DFT results

Compound, Symmetry, System, Theory, Remark, Result
am-Ga2O3, -, "O atom (bonded to 2 Ga; 3.69 Å from the defect) at interstitial H (charge -1; as a hydroxyl; nearest metals Ga at 2.4 Å, Ga at 2.5 Å, Ga at 2.5 Å, Ga at 2.6 Å and Ga at 2.7 Å)", HSE06 on r2SCAN geometries, "such values missed their lab check; a learned potential made the glass; metals trap two of the electrons, and in HSE06 such forms are almost never as stable as charge +1; includes a lasting rearrangement of the glass", quadrupole coupling C_Q of ¹⁷O 4.97 MHz
wurtzite-structure AlN, -, "(0001)-oriented film, -1% biaxial strain", r2SCAN+rVV10, -, effective coordination number of Al 4.0; mean bond length of Al 1.879 Å; effective coordination number of N 4.0; mean bond length of N 1.879 Å
gaseous IO2, -, name: iodine dioxide, ωB97M-V//ωB97X-D3(BJ), spin-contaminated, O 2p share of the orbital emptied by vertical ionization 66 %; I 5p share of the orbital emptied by vertical ionization 32 %; root-mean-square radius of the orbital emptied by vertical ionization 1.5 Å
isolated neutral Sr–Cd atom pair, -, "lowest state found, impact parameter b = 0, vs. Ecm", scalar-relativistic LDA, not checked against measurements, distance of closest approach (at 1 eV) 2.585 Å; distance of closest approach (at 3 eV) 2.242 Å; distance of closest approach (at 10 eV) 1.828 Å; distance of closest approach (at 30 eV) 1.493 Å; distance of closest approach (at 100 eV) 1.175 Å; distance of closest approach (at 300 eV) 0.923 Å
isolated neutral Zr–Xe atom pair, -, "positive sign corresponds to δ+ on Xe, lowest electronic state obtained", scalar-relativistic r2SCAN, -, dipole moment (0.35 Å apart) -1.07 D; dipole moment (0.4 Å apart) -2.44 D; dipole moment (0.45 Å apart) -3.20 D; dipole moment (0.5 Å apart) -3.29 D; dipole moment (0.6 Å apart) -3.23 D; dipole moment (0.7 Å apart) 2.21 D
NO-covered Al/Co-terminated CoAl(110), -, simulation cell of 0.91 nm² in the surface plane, RPBE//rev-vdW-DF2, not checked against measurements, mean adsorption energy per adsorbate (negative if bound) (15.4 per nm²) -0.91 eV; mean adsorption energy per adsorbate (negative if bound) (17.6 per nm²) -0.56 eV
In-Zn-O in the amorphous phase (In:Zn at. ratio 1:3), -, "In atom (bonded to 6 O; 3.66 Å from the defect) at an O vacancy (charge 0; the missing O was bonded to 1 In and 3 Zn; nearest metals Zn at 1.7 Å, Zn at 1.8 Å, In at 2.0 Å, Zn at 2.4 Å and In at 3.3 Å)", r2SCAN, "such values missed their lab check, which had only other elements; a learned potential made the glass", quadrupole coupling C_Q of ¹¹⁵In 53 MHz; field-gradient asymmetry η 0.87
"W native oxide, modeled as a-WO3 with 4.1 OH/nm²", -, "reaction OH* + H2 → H* + H2O, lateral cell area 1.46 nm², under 10 Pa of gas", transition-state theory on optB88-vdW//r2SCAN+rVV10, "r2SCAN+rVV10 missed its lab check on barriers; an upper limit; from a constrained structure, not a true saddle; one patch of a glass that a learned potential made; with estimated vibrations", "log10 of the net rate per site in s⁻¹, ignoring competing reactions (150 °C) -15.7; log10 of the net rate per site in s⁻¹, ignoring competing reactions (250 °C) -11.9; log10 of the net rate per site in s⁻¹, ignoring competing reactions (350 °C) -9.4; log10 of the net rate per site in s⁻¹, ignoring competing reactions (450 °C) -7.5"
dissociation of adsorbed CH3CHCH into adsorbed CH3CCH and H on Ru(10-15), -, -, RPBE//rev-vdW-DF2, not checked against measurements, reaction energy (each species adsorbed separately) -0.72 eV
a free-standing (011) film of 8 cation layers cut from polar orthorhombic (Pca21) HfO2, -, "polar axis c, with 1 HCl taken up on each face per 37 Å² cell", r2SCAN+rVV10, not checked against measurements; includes the effect of the field from its faces' net charge; it may have no barrier to the lower form; only metastable, "excess energy per surface area (mean of both faces, relative to the crystal and free HCl at 0 K) 1.058 J/m²; energy relative to the bulk monoclinic (P21/c) phase and free HCl at 0 K 351.2 meV per cation; energy above the lowest structure found for this film 31 meV per cation"
alpha-quartz SiO2, P3221, "interstitial Ga, in the lowest form on its migration path", HSE06, not checked against measurements, "relaxation volume (charge +1, Fermi level at the valence band top) 30.0 Å³; relaxation volume (charge +1, Fermi level at the conduction band bottom) 46.8 Å³"
"1.5×10²¹ cm⁻³ B-doped Si3Ge (P-4m2 host, Si-site dopant fraction 4.17%)", -, "ordered alloy, periodic array of neutral dopants, site beside 4 Si, at the undoped r2SCAN lattice, site symmetry -42m, no spin-orbit coupling", TASK on r2SCAN geometries, "the same calculation in HSE06 missed its lab check; another form is close in energy, and other methods may prefer it", optical effective mass of the holes 0.344 m_e; unscreened plasma energy 2.46 eV
gaseous RhOF2, -, name: difluorooxorhodium, PBE0-D3(BJ)//ωB97X-D3(BJ), not checked against measurements; the double hybrid and the other functionals disagree, anion vertical detachment energy 3.87 eV
ferroelectric o-phase (Pca21) Hf0.5Zr0.5O2 (001) layer between two grounded Au (111) contacts, -, "film thickness 8 cation planes, chemically ordered alloy, face-centered cubic gold strained in-plane to match the film, atomically sharp interfaces, single-domain state, P measured from cubic fluorite", RPBE on r2SCAN+rVV10 geometries, the same calculation in r2SCAN+rVV10 missed its lab check; an electrode reconstructed; includes any change in the interface's bonding, change in the electron barrier on polarization switching (pointing away from the electrode minus toward it) 0.05 eV
CNH2 on the Co/Si-terminated (100) surface of CoSi, -, -, rev-vdW-DF2, -, net Bader charge on the adsorbate -0.64 e; work function change on adsorption (one adsorbate per 1.17 nm²) -0.78 eV; highest harmonic wavenumber of the adsorbate 3474 cm-1
formation of [Cd(CH2N5)(H2O)5]⁺ from [Cd(H2O)7]²⁺ and CH2N5⁻ with release of 2 H2O in aqueous solution, -, "ligand, in any protonation state: 5-aminotetrazolate", r2SCAN-D4/SMD//B3LYP-D4 with no outer waters, the same calculation in ωB97M-V/SMD missed its lab check; the method's mean absolute error on like measurements is 8.8 log units, log10 of the binding constant at 25 °C 5.1